Calculated properties

HfSSe (P6_3mc)
functional: PBEsol
remark: doubtful: it includes the strain energy of another functional's geometry
formation energy from the elements: -1.35 eV/atom

Ti3HfCN3 (R3m)
functional: PBEsol
density of electronic states g(E) within roughly 0.2 eV on either side of the Fermi level: 0.342 states/eV per atom

AuCu2Sn (Amm2)
functional: PBE
mean atomic volume: 16.6 Å³/atom

normal spinel magnesium orthotitanate
functional: PBE
calculated band gap: 4.36 eV

germanium monoxide (Cmce)
functional: r2SCAN+rVV10
mass density: 5.038 g cm⁻³
mean distance to the closest neighbouring atom: 1.934 angstrom
lattice parameter a: 4.445 angstrom
lattice parameter b: 4.736 angstrom
length of lattice vector c: 11.10 angstrom
mean distance d_avg of the 4 nearest atoms from the Ge site: 2.143 angstrom

B3 aluminum antimonide
functional: PBE
remark: doubtful
effective mass of electrons: 0.17 m_e
expt.: electron mass 0.39 m_e (300 K)

Ba2YNbO6 (Fm-3m), +0.75% biaxial strain in the (001) plane
functional: PBE
remark: doubtful
effective mass of electrons: 0.69 m_e

SiGe (Iba2)
functional: GFN1-xTB (tight binding)
mean atomic volume: 21.3 Å³/atom

Sn2GeAl5 (P3m1)
functional: PET-MAD-S 1.6 (machine-learned potential)
formation energy from the elements: 0.21 eV/atom

GeSc2Se2Te2 (R-3m)
functional: LDA
formation energy from the elements: -0.38 eV/atom

HfZrN (Pm), +1.5% biaxial strain in the (001) plane, other dimensions held
functional: optB88-vdW
density of electronic states g(E) within roughly 0.4 eV on either side of the Fermi level: 0.516 states/eV per atom

Ba2TiRuO6 (P4/mmm)
functional: MACE-MPA-0 (machine-learned potential)
compression modulus: 163 GPa

cubic Laves phase LaIr2, -1.5% biaxial strain in the (001) plane
functional: PET-OMAD-S (machine-learned potential)
elastic strain energy: 4.967 meV atom⁻¹
average in-plane stress (σxx + σyy)/2 (tensile > 0): -3.047 GPa

sodium hexachloroniobate, nanosheet, -3% biaxial strain in its plane
functional: r2SCAN+D3(BJ)-ATM
E_vac − E_CBM: 5.32 eV

Bi4Sn (I4/mmm)
functional: PBE
formation energy from the elements: 0.12 eV/atom

TiSnS2Se2 (P3m1)
functional: r2SCAN+rVV10
calculated lowest direct band-gap energy E_dir: 0.462 eV

RuNiSi2 (P21), -0.8% uniaxial strain along [001]
functional: PBEsol
calculated band gap: 0.00 eV

Al3GaBi4 (P-43m), -0.5% biaxial strain in the (001) plane
functional: HSEsol
calculated band gap: 0.00 eV

Ga3AlP2Sb2 (Amm2)
functional: PBE
formation energy from the elements: -0.24 eV/atom

PtSSe, nanosheet, +2% biaxial strain in its plane
functional: LDA+SOC
remark: doubtful
ionization energy: 6.36 eV

HfNbC2 (P4/mmm), +1.6% biaxial strain in the (100) plane, other dimensions held
functional: PET-MAD-S 1.6 (machine-learned potential)
frequency of the lowest Γ-point optical mode (negative values denote imaginary frequencies): 152.2 cm-1

GeSi5 (Imm2), +3% uniaxial strain along [001]
functional: PBE
mean atomic volume: 21.2 Å³/atom

SnSi2CGe2 (P3m1)
functional: PBEsol
density of electronic states g(E) within roughly 0.2 eV on either side of the Fermi level: 0.276 states/eV per atom

Sn3Si5 (Amm2)
functional: LDA
mean atomic volume: 24.0 Å³/atom